Calculations on gamma-GaSe in R3m with r2SCAN meta-GGA yield an electron effective mass of 0.14 electron masses. As measured, GaSe (hexagonal, P63/mmc) has an electron mass of 1.6 m_e (along c). Calculations on the magnesium zinc sulfide Mg$_{5}$ZnS$_{6}$ in C2/m, monoclinic (+2% strain along [100], no Poisson relaxation) with WC yield an electron effective mass of 0.37 electron masses. With DFT (PBE), we obtain for LiAsO2 in R-3m an electron effective mass of 0.41 electron masses. Calculations on ordered Sc$_{0.5}$Al$_{0.5}$N in R$\bar{3}$m, rhombohedral ((10$\bar{1}$0) in-plane biaxial strain of +1%, no out-of-plane cell relaxation) with rev-vdW-DF2 (remark: doubtful) yield an electron effective mass of 0.37 electron masses. Calculations on the magnesium zinc oxide MgZn$_{5}$O$_{6}$ in P3m1, trigonal with DFT (PBE) yield an electron effective mass of 0.18 electron masses. Calculations on AlB$_{3}$N$_{4}$ in Pmm2, orthorhombic (under 3 GPa pressure) with vdW-DF-C09 yield an electron effective mass of 0.66 electron masses. Calculations on ordered Sc$_{0.25}$In$_{0.5}$Ga$_{0.25}$N in Cm, monoclinic (under biaxial strain of -0.5% in the (001) plane) with DFT-LDA yield an electron effective mass of 0.15 electron masses. Calculations on ordered Hf$_{0.5}$Zr$_{0.5}$S$_{0.75}$Se$_{1.25}$ in P3m1, trigonal ((0001) in-plane biaxial strain of +3%, no out-of-plane cell relaxation) with r2SCAN meta-GGA yield an electron effective mass of 0.59 electron masses. With DFT (PBEsol), we obtain for ScInSi$_{2}$O$_{7}$ in C2, monoclinic (under 3 GPa pressure) an electron effective mass of 0.52 electron masses. Calculations on InAlN2 in P3m1 (+2.25% uniaxial strain along [1-100], other dimensions held) with GLLB-SC yield an electron effective mass of 0.18 electron masses. With DFT (PBEsol), we obtain for the yttrium scandium gallium nitride YScGa$_{4}$N$_{6}$ in Cm, monoclinic (under biaxial strain of +0.8% in the (100) plane) an electron effective mass of 0.44 electron masses. With DFT (PBEsol), we obtain for ordered Sc$_{2}$Hf$_{0.5}$Zr$_{0.5}$O$_{5}$ in Amm2, orthorhombic (under biaxial strain of -0.5% in the (001) plane) (remark: doubtful: the differences between the cells may be largely numerical noise or rounding) an electron effective mass of 2.27 electron masses. Calculations on ordered Sn$_{0.125}$Si$_{0.875}$C in P3m1, trigonal with DFT (PBEsol) yield an electron effective mass of 0.38 electron masses. Calculations on ordered Ca$_{0.5}$Sr$_{0.5}$SnO$_{3}$ in P4/mmm, tetragonal (under 8 GPa pressure) with DFT (PBEsol) yield an electron effective mass of 0.24 electron masses. With DFT (PBE), we obtain for ordered Na$_{0.6}$Li$_{0.4}$F in R$\bar{3}$m, rhombohedral (+1.5% [0001] uniaxial strain) an electron effective mass of 0.67 electron masses. With r2SCAN meta-GGA, we obtain for the lanthanum bismuth aluminum oxide LaBiAl$_{2}$O$_{6}$ in I$\bar{4}$2m, tetragonal (-1.5% strain along [001], no Poisson relaxation) an electron effective mass of 0.30 electron masses. With optB88-vdW, we obtain for YScAl2N4 in P2/m an electron effective mass of 0.37 electron masses. Calculations on ordered Ba$_{0.5}$Sr$_{0.5}$TiO$_{3}$ in P4/mmm, tetragonal (under biaxial strain of -1.5% in the (110) plane) with DFT (PBEsol) yield an electron effective mass of 0.54 electron masses. With DFT-LDA, we obtain for cubic perovskite CsCdF3 in Pm-3m an electron effective mass of 0.38 electron masses. With DFT (PBEsol), we obtain for K2TaSbO6 in P4/mmm (+2% uniaxial strain along [110]) an electron effective mass of 0.22 electron masses. With DFT (PBEsol), we obtain for the bismuth indium oxide BiIn$_{3}$O$_{6}$ in R3, rhombohedral an electron effective mass of 0.86 electron masses. With DFT (PBE), we obtain for ordered In$_{0.25}$Ga$_{0.25}$Sc$_{0.5}$N in R3m, rhombohedral (under biaxial strain of -3% in the (0001) plane) an electron effective mass of 0.23 electron masses. Calculations on the scandium aluminum oxide Sc$_{3}$AlO$_{6}$ in R$\bar{3}$, rhombohedral with DFT-LDA yield an electron effective mass of 2.28 electron masses. Calculations on a sheet of PtZrTiS6 (+1.5% biaxial strain in its plane) with PBE+SOC yield an electron effective mass of 1.00 electron masses. Calculations on YSc2AlN4 in Pm with DFT (PBE) yield an electron effective mass of 0.72 electron masses. With AM05, we obtain for the thallium gold tin fluoride TlAuSnF$_{6}$ in P3m1, trigonal an electron effective mass of 1.57 electron masses. With DFT (PBEsol), we obtain for ordered AlP$_{0.75}$As$_{0.25}$ in I$\bar{4}$2m, tetragonal (under biaxial strain of +1% in the (001) plane) (remark: doubtful) an electron effective mass of 0.30 electron masses. Calculations on a freestanding sheet of ordered In$_{0.5}$Ga$_{0.5}$Se$_{0.5}$Te$_{0.5}$ (+1.2% in-plane biaxial strain) with DFT (PBE) yield an electron effective mass of 0.16 electron masses. Calculations on a freestanding sheet of Bi$_{2}$ScSbSe$_{2}$Te$_{4}$ (+3% in-plane biaxial strain) with GLLB-SC yield an electron effective mass of 0.20 electron masses. Calculations on the calcium titanium lead oxide Ca$_{2}$TiPbO$_{6}$ in Fm$\bar{3}$m, cubic with DFT (PBE) yield an electron effective mass of 0.38 electron masses. Calculations on Ag2MgGeS4 in I-4 with PBE+D3(BJ) yield an electron effective mass of 0.18 electron masses. Calculations on the barium titanium tin oxide Ba$_{2}$TiSnO$_{6}$ in P4/mmm, tetragonal with DFT-LDA (remark: doubtful) yield an electron effective mass of 0.64 electron masses.